First-principles data

Calculations on the exit-channel complex of the gas-phase WH2(O)F2 + BH3 → WH3(O)F + BH2F ligand exchange (S = 0) with ωB97X-V yield a W-F distance (bond that the reaction breaks) of 3.36 Å, a W-F Mayer bond order (bond that the reaction breaks) of 0.00, a B-H distance (bond that the reaction breaks) of 3.24 Å, a B-H Mayer bond order (bond that the reaction breaks) of 0.00, a W-H distance (bond that the reaction forms) of 1.69 Å and a W-H Mayer bond order (bond that the reaction forms) of 0.93.